Compound & Space group & System & Theory & Result \\
\hline
ordered Sn0.5625Si0.4375 & P3m1 & (0001) in-plane biaxial strain of -0.75% & MS2 & DOS within ~0.4 eV of EF 0.163 states/eV per atom \\
HfMnRhRu & P-42m & - & PET-OMat-S (machine-learned potential) & bulk modulus B0 180 GPa \\
HfZrIr2Co2In2 & P-4m2 & (001) in-plane biaxial strain of -0.8% & HSE03 & theoretical VBM–CBM gap 0.00 eV \\
TlMgSbBr6 & P312 & pressure: 1 GPa & HSE06 & CBM effective mass 0.98 m₀ \\